DFT results

B at the Σ13 (431) symmetric tilt grain boundary about [1̄11] in bcc Mo, solute in its most stable interstitial site, area per solute 1.01 nm²
functional: r2SCAN
remark: this method missed its lab check
segregation energy with respect to the interstitial solute in bulk Mo (negative if bound): -2.60 eV

O at the Mo(110)/α-Al₂O₃(0001) coincidence interface with Al-terminated α-Al₂O₃, one impurity atom per 0.77 nm², near-coincidence match of 11:4 surface cells, in-plane rotation 7.1°, misfit accommodated by straining Al₂O₃ 2.4% and -3.9%
functional: r2SCAN
remark: not checked against measurements; an idealized interface, with no sites tried inside the Al2O3; the cell's two interfaces act on each other across the thin layer
solute binding energy at the most stable site relative to an interstitial site in bulk Mo, negative if bound: -4.06 eV

C segregant at the N-terminated Mo(110)/TiN(111) coincidence interface, lowest-energy interstitial position, area per solute 0.98 nm², commensurate at 14:13 surface cells, twist angle of 0.8°, in-plane strains of 0.2% and -2.7% in TiN
functional: r2SCAN
remark: not checked against measurements; an idealized interface, with no sites tried inside the TiN
segregation energy with respect to the interstitial solute in bulk Mo (negative if bound): -1.72 eV

H at the Mo(110)/α-quartz SiO₂(0001) coincidence interface with O-terminated SiO₂, one impurity atom per 1.19 nm², near-coincidence match of 17:6 surface cells, in-plane rotation 4.7°, misfit accommodated by straining SiO₂ -0.9% and -4.3%
functional: r2SCAN
remark: not checked against measurements; an idealized interface, with no sites tried inside the SiO2; the partner has distorted
solute binding energy at the most stable site relative to an interstitial site in bulk Mo, negative if bound: -1.08 eV

carbon at the coincidence-lattice interface between Mo(110) and the N-terminated (0001̄) face of wurtzite-structure AlN, one impurity atom per 0.84 nm², near-coincidence match of 6:5 surface cells, in-plane rotation 19.5°, misfit accommodated by straining AlN 1.4% and -0.6%
functional: RPBE
remark: not checked against measurements; an idealized interface, with no sites tried inside the AlN
solute binding energy at the most stable site relative to an interstitial site in bulk Mo, negative if bound: -1.26 eV

N at the coincidence interface of Mo(110) with Ta-terminated WC-type TaN(0001), one solute atom per 1.05 nm², matched at 15:14 surface cells, rotated by 0.4°, TaN strained by 1.4% and -0.7%
functional: PBEsol
remark: not checked against measurements; an idealized interface, with no sites tried inside the TaN
solute binding energy at the most stable site relative to an interstitial site in bulk Mo, negative if bound: -2.31 eV